Calculated properties

crystal	space group	case	theory	result
Zn4MgTe5	I-4m2, tetragonal	-	HSE06	elastic modulus C13 35.69 GPa; elastic modulus C33 65.21 GPa; elastic modulus C44 27.16 GPa; VRH Poisson's ratio 0.297; vL (polycrystal) 3.784 km/s; isotropic aggregate VS 2.034 km/s
ZnSiAs2	R3m, rhombohedral	biaxially strained by -2% in the (11-20) plane	r2SCAN	electronic density of states near the Fermi level (within about 0.2 eV) 0.096 states/eV per atom; strain energy 6.620 meV/atom; mean in-plane normal stress in the tension-positive convention -2.551 GPa
HgCd4SSe4	R3m, rhombohedral	-	TASK	conduction-band effective mass 0.12 mₑ
In2CO	P-4m2	-	r2SCAN	lowest optical phonon frequency at Γ (imaginary shown as negative) 123.5 cm^-1; in-plane (⊥ c) lattice thermal conductivity at 300 K 45.14 W/m-K